At the HSE06 on r2SCAN geometries (VASP) level, one P atom replacing one Si atom at the (3,1)-type single Shockley SF on (0001) in SiC [P6_3mc] (4H polytype, Zhdanov numbers counted towards the Si face, charge +1, relative to its cubic site in the bulk on the polar fault's lower-energy side) (remark: not checked against measurements; uncertain by about 0.005 eV from the potential step across the fault) shows a site energy E_site in cubic (ABC) stacking at a distance of 0.9 Å from the central plane of the fault in the anion-face direction of 0.040 eV, a site energy ΔE in a hexagonal (h) stacking environment, 1.6 Å from the centre of the planar defect towards the cation-terminated face of 0.120 eV and a site energy E_site in cubic (ABC) stacking at a distance of 3.5 Å from the central plane of the fault in the anion-face direction of -0.001 eV. According to r2SCAN (VASP), As on Ge's site at the extrinsic stacking fault on (111) in Ge [Fd-3m] (charge 0, with its carrier, as in a heavily doped crystal, relative to its site in the bulk) (remark: not checked against measurements) has a site energy at 1.2 Å from the fault center (cubic stacking) of -0.004 eV, an E_seg (hexagonal stacking, 2.0 Å from the fault midplane) of -0.025 eV, an E_seg (hexagonal stacking, 4.5 Å from the fault midplane) of -0.036 eV, a site energy at 5.3 Å from the fault center (cubic stacking) of -0.032 eV and a site energy at 8.6 Å from the fault center (cubic stacking) of 0.002 eV.